Computed values

According to r²SCAN, La₂Pd₃InSn₄ (space group P4̄m2, no. 115) has a mean Bader basin volume (La) of 24.1 Å³, a mean Bader basin volume (Pd) of 23.2 Å³, a mean Bader basin volume (In) of 22.7 Å³ and a mean Bader basin volume (Sn) of 24.0 Å³.